First-principles data

When In4GaP5 (I-4, tetragonal) is calculated with PET-OMat-S (machine-learned potential), the ΔEf is -0.27 eV per atom.

We ran PBEsol on Hg3MgSSe3 (Pm, monoclinic) and found that its ΔEf is -0.47 eV per atom.